First-principles data

| compound | space group | system | method | remark | result |
|---|---|---|---|---|---|
| OH-terminated m-HfO2(-111) (terminal OH: 2.3 nm⁻², bridging OH: 2.3 nm⁻²) | - | surface Hf atom (bonded to 6 O, and to N of the adsorbate; 1.8 Å below the adsorbate-free surface's top heavy atom; one of 2 alike) beside the adsorbed product of the step O-H* + Mo(NtBu)2(NMe2)2 → O-Mo(NtBu)2(NMe2)* + HNMe2, adsorbed at a surface density of 0.76 × 10¹⁴ per cm² | PBEsol ΔSCF on r²SCAN+rVV10 geometries | its lab check passed, but had no case like this; its calibration, in a metal, may not carry over; the product may have lower forms; less sure for a transition metal in a compound | Hf 4f7/2 BE (vs. E_vac of the adsorbate-free surface, one-point calibration to experiment) 20.98 eV |
| hydrogen-passivated germanium (110) surface | - | reaction H* + H* → H2(g) (recombinative desorption) at two bonded surface atoms (Ge-H and Ge-H), 1.36 nm² surface cell | r²SCAN+rVV10 | not checked against measurements | energy change of reaction, final state = separated products 1.39 eV; surface reaction energy excluding product desorption 1.34 eV; E_des (product) 0.05 eV |
| isolated Pd atom adsorbed on the bare Ta termination of θ-TaN(0001) | - | - | rev-vdW-DF2 | the same calculation in r2SCAN+rVV10 missed its lab check on metal adatoms | E_ads (vs. isolated atom, negative = bound) -5.080 eV |
| zinc-blende GeSi | - | germanium-site gadolinium, μ_Gd = 0 eV and μ_Ge = 0 eV, referenced to the elements | r²SCAN with HSE06 band edges | not converged with the cell's size; the guest's 4f shell is frozen; not checked against measurements | formation energy at the VBM for charge state +1 2.11 eV; formation energy at the VBM for charge state 0 2.38 eV; formation energy at the VBM for charge state -1 2.77 eV; formation energy with the Fermi level at midgap 2.22 eV |
| Ru(0001) with 1.0 Cl per nm² on its terrace | - | etch step *RuCl + *Cl → RuCl2(g) (the Ru is an adatom, and takes Cl from the terrace), 1.01 nm² cell | rev-vdW-DF2//r²SCAN+rVV10 | not checked against measurements; the open-shell product is less sure | reaction energy with the separated products as the final state 5.50 eV; reaction energy of the product desorption step 5.28 eV |
| a 4-atom Cu cluster on Rh(111) | - | lowest form found, unreacted with the surface | GGA-PBEsol | the same calculation in r2SCAN+rVV10 missed its lab check | binding energy per atom relative to isolated adatoms (positive = bound) 0.33 eV; ΔE for detaching one adatom to infinite separation on the surface 0.48 eV; energy per atom relative to the bulk metal 0.32 eV; Eb/n relative to isolated gas-phase atoms (positive = bound) 3.75 eV; fragmentation energy into adsorbed clusters of 2 and 2 atoms 0.78 eV |
| ZrO2, tetragonal, S.G. P42/nmc, 6.25% of cation sites occupied by Ce | - | epitaxially strained to the (111) plane of the polar phase at -3% biaxial strain, in its own lowest-energy orientation, single Zr30Ce2O64 SQS | LDA | not checked against measurements; the tetragonal cell is distorted, and is tetragonal only on average | tr(ε∞)/3 5.60 |
| CoSi | P213, No. 198 | unsupported (100) film with a thickness of 1.1 nm, made, 20-atomic-layer slab, Co/Si termination on both sides, each cut 0.87 Å above the adjacent Co/Si layer | r²SCAN | magnetic here, unlike the bulk, perhaps spuriously; functionals differ widely on its moments | N(EF) 0.271 states/(eV atom) |
| Ta2C | P-3m1 | Ru on C's site | PBEsol on r²SCAN geometries | not checked against measurements | E_sol(Ru), μ_Ru = E_bulk(Ru), μC = E(diamond) 7.06 eV |
| 1,2,4-triazole adsorbed on W(110), with half a layer of O in threefold hollows (2×1) | - | molecularly adsorbed at 0.88 per nm² | vdW-DF2 | not checked against measurements; at best metastable, as a reacted form is lower in r2SCAN+rVV10 | energy of adsorption, negative when adsorption is favorable -0.98 eV |
| amorphous In-Zn-O with In:Zn = 1:5 | - | O atom (neighbours Zn at 1.92 Å (which has 4 O), Zn at 1.98 Å (4 O), Zn at 2.01 Å (4 O), In at 2.25 Å (5 O)), undefected host, quenched structure no. 1 | r²SCAN ΔSCF | not checked against measurements; a learned potential made the glass | oxygen 1s core-level binding energy minus its mean value in the film without defects 0.01 eV |
| ZrN | Fm-3m | free-standing 1.19 nm thick (111) film, 9 atomic layers, both faces Zr-terminated | PBEsol on rescaled r²SCAN geometries | not checked against measurements | formation energy per atom relative to the bulk compound at 0 K (chemical potential of excess atoms taken from zirconium metal) 0.243 eV/atom; nominal-area surface energy γ (0 K, excess atoms at the chemical potential of bulk Zr metal) 1.96 J/m2 |
| Sn–O bond scission in Sn(OH)3-OSn(OH)3, a molecular model of SnO2, via acidic hydrolysis with H3O⁺ in water | - | hydrolytic pathway, 1 M etchant, 6 added explicit waters | ωB97M-V/SMD//B3LYP-D4 | this method missed its lab check; the metal has fewer neighbors than in many solids, so may react far more easily than its film; the metal may hold too few waters; ωB97M-V's barriers on metals are below measured ones; forms with a further bridge, which can be much lower, were left out | ΔE‡_elec(gas) contribution to ΔG‡ (25 °C) 98.4 kJ/mol; continuum solvation contribution to the Gibbs energy of activation at 25 °C -54.0 kJ/mol; ΔZPVE term in ΔG‡ (25 °C) -1.0 kJ/mol; thermal enthalpy contribution to the Gibbs free energy of activation at 25 °C -0.4 kJ/mol; −TΔS‡ at 25 °C -0.4 kJ/mol |
| wurtzite CdSe | - | Sb_Cd | HSE | a charge may not be stable | luminescence band width at room temperature for capture of an electron by the defect with charge +2 0.35 eV |
| reaction Ni(CH3N(CH3)CH2C(CH3)O)(dmap)* → Ni(dmap)* + CH3N(CH3)CH2C(CH3)O* on Ni(111) | - | dmap: 1-dimethylamino-2-propoxide | optB88-vdW//rev-vdW-DF2 | this method puts whole depositions too far uphill | reaction energy for separately adsorbed reactants and products -0.06 eV |
| wurtzite ZnO | P63mc | interstitial H, charge +1, no free-carrier scattering, averaged over directions | HSE06 (partly with r²SCAN force constants) + T-matrix and Boltzmann transport | the same calculation in r2SCAN missed its lab check on dopants that give free carriers; the defect's scattering is probably a little low; rough, as an atom is too loosely held to be harmonic | lattice thermal conductivity at room temperature for a defect concentration of 1 × 10¹⁷ cm⁻³ 54.0 W/(m·K); lattice thermal conductivity κL (300 K, 1e18 defects/cm³) 53.1 W/(m·K); κph (T = 300 K, n_def = 1 × 10¹⁹ cm⁻³) 47.5 W/(m·K); kph (300 K, defect conc. 1e20 cm⁻³) 31.5 W/(m·K); κL at room temperature with 1 × 10²¹ defects/cm³ 13.5 W/(m·K) |
| one Li atom on an unsupported 1H-MoS2 monolayer in which a single Mo is replaced with Nb | - | - | rev-vdW-DF2 on r²SCAN+rVV10 geometries | the same calculation in r2SCAN+rVV10 missed its lab check | binding energy at the global-minimum site with respect to the free atom, positive if bound 3.64 eV; transition-state energy for penetration relative to the free atom 1.94 eV; energy of the most strongly bound site measured from the adatom state on the pristine sheet -1.92 eV; energy difference between the penetration transition state and an adatom on the pristine sheet, positive if the transition state is higher 3.66 eV |
| Mo | Im-3m, No. 229 | V_Mo-Re_Mo, minimum-energy geometry along the jump path | RPBE | a rival form or path lies close; the same calculation in PBEsol missed its lab check | defect relaxation volume -6.6 Å³ |
| W_In + H near the a-Al2O3/bixbyite-In2O3(001) interface | - | 6.6 Å away from interface 1, within the bixbyite In2O3 | r²SCAN | one site in one model; the passivant doesn't stay bonded at the defect; an unsure charge correction; not checked against measurements | binding energy (positive if bound) relative to interstitial H 7.3 Å into the bixbyite In2O3 (Fermi level at the VBM of bixbyite In2O3) -0.28 eV; binding energy (positive if bound) relative to interstitial H 7.3 Å into the bixbyite In2O3 (Fermi level at mid-gap of bixbyite In2O3) -0.28 eV; binding energy (positive if bound) relative to interstitial H 7.3 Å into the bixbyite In2O3 (Fermi level at the CBM of bixbyite In2O3) -0.28 eV |
| gaseous InCl2 | - | name: indium dichloride | ωB97M-V//ωB97X-D3(BJ) | - | In 5s character of the excess-electron orbital in the relaxed anion 46 %; Cl 3p character of the excess-electron orbital in the relaxed anion 37 %; In 5p character of the excess-electron orbital in the relaxed anion 14 %; r.m.s. radius of the attached electron's orbital in the geometry-optimised anion 2.2 Å |
| adsorbed SiHCl3 on amorphous Al2O3 at an OH coverage of 7.2 groups per nm² | - | molecularly adsorbed at 0.90 per nm² | ωB97M-V//r²SCAN+rVV10 | not checked against measurements; one small patch, and a learned potential made the glass; the surface is metastable, as it has a lower form; at best metastable, as a reacted form is lower in r2SCAN+rVV10; a bond of the surface opens | energy of adsorption, negative when adsorption is favorable -1.08 eV |
| HN(CH3)2 adsorbed on Si-terminated MnP-type RhSi(011) (axes b < a < c) | - | - | detailed balance with unit sticking on r²SCAN+rVV10//rev-vdW-DF2 | the same calculation in rev-vdW-DF2 missed its lab check on binding energies | base-10 logarithm of the desorption rate constant in s⁻¹ at 200 °C -1.0; base-10 logarithm of the desorption rate constant in s⁻¹ at 300 °C 2.0; base-10 logarithm of the desorption rate constant in s⁻¹ at 400 °C 4.2 |
| amorphous In-Ga-Zn-O (In:Ga:Zn = 2:1:1) | - | In atom (bonded to 5 O at 2.04 to 2.18 Å), undefected host, quenched structure no. 6 | r²SCAN | such values missed their lab check, which had only other elements; a learned potential made the glass | quadrupole coupling constant C_Q of ¹¹⁵In 258 MHz; η (EFG) 0.81 |
| 3C-SiC | F-43m, No. 216 | W_Si, [defect] = 1×10²⁰ cm⁻³, q = +2, ignoring scattering from mobile carriers | PBEsol (partly with r²SCAN force constants) + T-matrix and Boltzmann transport | the same calculation in r2SCAN missed its lab check on dopants that give free carriers; the defect's scattering is probably a little low; from a small supercell, whose images affect the defect strongly | defect contribution to the mean phonon scattering rate at 2 THz 4.3 ns⁻¹; defect contribution to the mean phonon scattering rate at 3 THz 66 ns⁻¹; defect contribution to the mean phonon scattering rate at 4 THz 790 ns⁻¹; defect contribution to the mean phonon scattering rate at 6 THz 120 ns⁻¹; defect contribution to the mean phonon scattering rate at 8 THz 100 ns⁻¹; defect contribution to the mean phonon scattering rate at 12 THz 110 ns⁻¹ |